First-principles data

Task: estimate the rev-vdW-DF2 result for CH2CHCHCH2 on N/Ti-terminated TiN(100).
Answer: d_min(C–Ti), adsorbate C to surface Ti 2.25 angstrom and maximum C–C bond distance in the adsorbate 1.46 angstrom